Simulation summary

a single Zr adatom at an A step (with a square microfacet) of Rh(111) by DFT (PBEsol) → distance to the nearest Rh atom (at the step's foot) 2.52 Å, Bader charge (at the step's foot) 1.41 e, magnitude of its Hirshfeld spin moment (at the step's foot) 0.00 μB